With r²SCAN on HSE06 geometries, we obtain for a substitutional magnesium impurity at the aluminum site paired with a substitutional magnesium impurity at the aluminum site in corundum (Al2O3) (charge +1, spin 3/2, about C1 symmetry, nucleus: O with 4 Al at 1.87 to 2.04 Å, 2.49 Å from the atom with the most spin) (remark: the ground state is unsure) a quadrupole coupling eQVzz/h of ¹⁷O of -1.26 MHz and a net spin on the atom (in its Voronoi cell) of 0.173 electrons.
With one-shot HSE06 on r²SCAN+rVV10 orbitals and geometries, we obtain for an unsupported (011) nanosheet comprising 8 cationic layers of m-HfO2 (P21/c) (3 added O (peroxo) per side per 37 Å² cell) (remark: not checked against measurements; the k-mesh can miss a band edge) an ionisation energy (mean of both faces) of 8.46 eV, an electron affinity (mean of both faces) of 3.34 eV and a computed band gap (counting any surface states) of 5.1 eV.